Computed values

- H-terminated Si(100)-(2×1) (one H per dimer atom), band of the antisymmetric deformation of CH3 bonded to Al (4 modes per cell) at the reacting site after the step Si-H* + AlMe3 → Si-AlMe2* + CH4, cell area 1.2 nm²: GGA-PBEsol (remark: not checked against measurements; the product may have lower forms; rough, from few k-points) sum of the two in-plane components of the infrared intensity per cell 40 km/mol
- clean Si0.25Ge0.75(001)-2×1, band of the Si-Ge stretch of GeH3 bonded to Si (mixed with the motion of the slab's own bonds; one mode per cell) at the reacting site after the step GeH4(g) → GeH3* + H* (at the two atoms of one dimer (bare Si and bare Si)), cell area 2.5 nm²: GGA-PBEsol (remark: not checked against measurements; the product may have lower forms) integrated IR absorption intensity per cell, polarised along the surface normal 0.1 km/mol
- β-Si3N4(0001) with 6.0 NH2 and 6.0 NH per nm², band of the rock of CH3 bonded to C (mixed with the rock of CH2 bonded to C and N; the 3rd highest in wavenumber of 3 such; 2 modes per cell) at the reacting site after the step N-H* + Hf(NEtMe)4 → N-Hf(NEtMe)3* + HNEtMe, 1.5 nm² cell: r²SCAN+rVV10 (remark: not checked against measurements; the product may have lower forms) integrated IR absorption intensity per cell, polarised along the surface normal 3.1 km/mol
- OH-terminated α-Al2O3(0001) with 15.3 bridging OH nm⁻², band of the bend of OH bonded to two Al and Mo (mixed with the bend of OH bonded to two Al; the highest in wavenumber of 4 such; one mode per cell) at the reacting site after the step O-H* + MoOCl4 → O-MoOCl3* + HCl, cell area 1.4 nm²: GGA-PBEsol (remark: not checked against measurements; the product may have lower forms) integrated IR absorption intensity per cell, polarised along the surface normal 14 km/mol
- a-SiO2 surface at a coverage of 4.1 OH/nm², band of the symmetric C-H stretch of CH2 bonded to C and Si (one mode per cell) at the reacting site after the step O-H* + Si(nPr)(OMe)3 → O-Si(nPr)(OMe)2* + MeOH, cell area 1.5 nm²: r²SCAN+rVV10 (remark: not checked against measurements; one small patch, and a learned potential made the glass; the product may have lower forms) integrated IR absorption intensity per cell, polarised along the surface normal 0.1 km/mol
- (110)-oriented germanium with hydrogen surface termination outside the reaction site, band of the bend of SiH bonded to Ge (one mode per cell) at the reacting site after the step SiH3* → SiH* + H2(g) (at two bonded surface atoms (Ge-SiH3 and Ge-H)), cell area 1.4 nm²: rev-vdW-DF2 (remark: not checked against measurements; the product may have lower forms) integrated IR absorption intensity per cell, polarised along the surface normal 0.2 km/mol